DFT results

We ran HSE06 hybrid DFT on gallium on the silicon site near the interface of SiO2 on polar-face GaN (5.7 Å deep in a-SiO2 on N-face GaN (000-1), interface 2, 4 O neighbours) (remark: one site in one model; this method missed its lab check) and found that its transition level above valence band of GaN (0/-1) is 0.58 eV, its transition level below conduction band of GaN (0/-1) is 2.63 eV, its transition level above valence band of amorphous SiO2 (0/-1) is 1.61 eV and its transition level below conduction band of amorphous SiO2 (0/-1) is 5.86 eV.

We ran r2SCAN meta-GGA on a Ga vacancy with 2 extra H atoms near the Al2O3/GaN(0001) interface (depth 0.8 Å in the GaN, Ga-polar (0001) face against Al2O3, interface 1) (remark: one site in one model; one charge is only metastable; a broken-symmetry spin state; the same calculation in HSE06 missed its lab check) and found that its transition level above valence band of GaN (+1/0) is -0.26 eV.

We ran r2SCAN meta-GGA on interstitial H near the interface of Si3N4 on the polar faces of GaN (2.3 Å into the GaN from interface 1, the Ga face, (0001), of GaN against Si3N4, bonded to 1 N at charge +1, bonded to 2 Ga at charge -1) (remark: one site in one model; one charge is only metastable; the same calculation in HSE06 missed its lab check) and found that its transition level above valence band of GaN (+1/0) is 3.07 eV.

When V_Ga close to the coherent Al0.25Ga0.75N/GaN(0001) heterointerface, Al0.25Ga0.75N strained to GaN (1.6 Å deep on the Al0.25Ga0.75N side of interface 1 with Ga-polar (0001) GaN, 4 N neighbours) is calculated with HSE06 hybrid DFT (remark: one site in one model; one charge is only metastable; the defect moves or rebonds away from this site; this method missed its lab check), the transition level above valence band of GaN (+4/+3) is -0.01 eV, the transition level below conduction band of GaN (+4/+3) is 3.22 eV, the transition level above valence band of Al0.25Ga0.75N (+4/+3) is 0.19 eV and the transition level below conduction band of Al0.25Ga0.75N (+4/+3) is 3.52 eV.

We ran HISS on interstitial hydrogen close to the interface between HfO2 and GaN(0001) (z = 5.1 Å into the GaN from interface 2, GaN N face (000-1) against HfO2, coordination 1 N (q = +1) and 3 Ga (q = -1)) (remark: one site in one model; one charge is only metastable; the same calculation in HSE06 missed its lab check) and found that its transition level above valence band of GaN (+1/0) is 4.90 eV.

When interstitial hydrogen close to the interface between pseudomorphic Al0.5Ga0.5N and GaN(0001) (d = 6.3 Å from interface 1 into Al0.5Ga0.5N, the Ga face (0001) of GaN against Al0.5Ga0.5N, Ga_1N_1 bonding for q = +1, Al_1Ga_2 bonding for q = -1) is calculated with HSE06 hybrid DFT (remark: one site in one model; a metastable level; the H stays a proton, with its electrons on the stack's own atoms; its depth differs with its charge; this method missed its lab check), the transition level above valence band of GaN (0/-1) is 1.99 eV, the transition level below conduction band of GaN (0/-1) is 1.22 eV, the transition level above valence band of Al0.5Ga0.5N (0/-1) is 2.22 eV and the transition level below conduction band of Al0.5Ga0.5N (0/-1) is 1.93 eV.